Calculations on CSc2Sn2Y2 in I4/mmm, No. 139 with r²SCAN yield a formation energy per atom of -1.00 eV atom⁻¹.
With PET-OMAD-S (machine-learned potential), we obtain for Sr2CaBN3 in P4/mmm a formation energy per atom of -1.07 eV atom⁻¹.
With HSE06, we obtain for F8MgY2 in C2/m, No. 12 a formation energy per atom of -4.14 eV atom⁻¹.
With r2SCAN+rVV10, we obtain for CuSrZn in P4/nmm, No. 129 a formation energy per atom of -0.10 eV atom⁻¹.
Calculations on HfMo2O8 in P-3m1 with rVV10 (remark: doubtful: it relaxed to a cell whose proportions differ from the given one's by over 8%) yield a formation energy per atom of -2.54 eV atom⁻¹.
With r²SCAN, we obtain for Cu2O3SSc2 in Cm, No. 8 a formation energy per atom of -2.25 eV atom⁻¹.
With SevenNet-l3i5 (machine-learned potential), we obtain for CdCuGaS3 in Cm, No. 8 a formation energy per atom of -0.58 eV atom⁻¹.
Calculations on Ag2Sc3 in P-3m1, No. 164 with PBEsol yield a formation energy per atom of -0.07 eV atom⁻¹.
Calculations on InNbO4 in Cmcm with vdW-DF-C09 (remark: doubtful: it includes the strain energy of another functional's geometry) yield a formation energy per atom of -2.29 eV atom⁻¹.
With PBEsol, we obtain for Cs2Na2HgP2 in R-3m a formation energy per atom of -0.31 eV atom⁻¹.
With WC, we obtain for Cu3TaSe2Te2 in Cmm2 (remark: doubtful: it includes the strain energy of another functional's geometry) a formation energy per atom of -0.35 eV atom⁻¹.
Calculations on AuLaP2Zn in P3m1, No. 156 with AM05 yield a formation energy per atom of -0.69 eV atom⁻¹.
Calculations on BiGaO6Zn2 in R3, No. 146 with rSCAN (remark: doubtful: it includes the strain energy of another functional's geometry) yield a formation energy per atom of -1.51 eV atom⁻¹.
With LDA, we obtain for NbTaW in Imma, No. 74 (remark: doubtful: it includes the strain energy of another functional's geometry) a formation energy per atom of 0.11 eV atom⁻¹.
With PBEsol, we obtain for Ag2CuSbTe4 in Cmmm, No. 65 a formation energy per atom of -0.02 eV atom⁻¹.
Calculations on Hg5MgTe7Zn in R3m, No. 160 with MACE-MPA-0 (machine-learned potential) yield a formation energy per atom of -0.32 eV atom⁻¹.
With r2SCAN+SOC, we obtain for Cu2LaMg in R-3m, No. 166 a formation energy per atom of -0.15 eV atom⁻¹.
With PBEsol, we obtain for Cu2MnZrS4 in Fmm2 a formation energy per atom of -0.75 eV atom⁻¹.
Calculations on ZrTaV2Ge2 in P4mm with PET-OMAD-S (machine-learned potential) yield a formation energy per atom of -0.59 eV atom⁻¹.
With PET-OMAD-S (machine-learned potential), we obtain for MgScSnZn in F-43m, No. 216 a formation energy per atom of -0.29 eV atom⁻¹.
With LDA, we obtain for C2MoSi in Pmn2_1, No. 31 (remark: doubtful: it includes the strain energy of another functional's geometry) a formation energy per atom of 0.33 eV atom⁻¹.
Calculations on LiCu2SbS4 in I-42m with WC yield a formation energy per atom of -0.46 eV atom⁻¹.
With HSE06, we obtain for HfMoSi4Ti2 in Pm, No. 6 a formation energy per atom of -0.66 eV atom⁻¹.
Calculations on ClFILa in R3m, No. 160 with rVV10 yield a formation energy per atom of -2.99 eV atom⁻¹.